Calculated properties

LDA (VWN) run on Sn2S3Se (P-1) (remark: doubtful: it includes the strain energy of another functional's geometry) finished: energy relative to the Cm order = -1.975 meV/atom
MACE-MPA-0 (machine-learned potential) run on trigonal ordered In0.5Ga0.5P (#156), (0001) in-plane biaxial strain of -1.5% finished: energy relative to the unstrained cell = 4.894 meV/atom, mean in-plane stress, positive in tension = -2.240 GPa
TM run on tetragonal TaPt6Sn (#123) finished: volume = 15.8 Å³ per atom
PET-OMat-S (machine-learned potential) run on tetragonal Pd4Ni4Si3Ge (#107) finished: bulk modulus = 176 GPa
rVV10 run on C6H13ClN2 (Cmc21), at 3 GPa (remark: doubtful: two programs disagree under rVV10) finished: hole mass (harmonic mean over directions) = 4.990 m_e
AM05 run on tetragonal Pt4Cu2InGa (#139) finished: density of states within about 0.2 eV of the Fermi level = 0.231 states/eV per atom
PBEsol run on cubic Ba2IrZnSe6 (#225) finished: volume = 24.9 Å³ per atom
r²SCAN run on tetragonal BaPbCl4 (#123) finished: elastic Debye temperature = 178.4 K
WC run on orthorhombic In7Sn5 (#25) (remark: doubtful) finished: density of states within about 0.4 eV of the Fermi level = 0.449 states/eV per atom
r2SCAN-L run on rhombohedral AlGa4Sb3As2 (#160) finished: density of states within about 0.2 eV of the Fermi level = 0.029 states/eV per atom
PET-OMat-S (machine-learned potential) run on tetragonal NiCo3 (#129) finished: volume = 10.8 Å³ per atom
MACE-MPA-0 (machine-learned potential) run on rhombohedral Ag3AsO3 (#161) finished: volume = 14.7 Å³ per atom
SCAN run on hexagonal In2S (#194) (remark: doubtful) finished: density of states within about 0.2 eV of the Fermi level = 0.341 states/eV per atom
r²SCAN run on NbMoSiC3 (P3m1), P3m1 order with 43% unlike pairs finished: volume = 12.5 Å³ per atom
r²SCAN run on Cd2CrAl3O8 (R-3m), on the lattice of Zn2CrAl3O8 finished: mean electron effective mass = 0.39 electron masses
HSE06 run on Bi3RuFe2O9 (P-3m1) finished: calculated band gap = 0.00 eV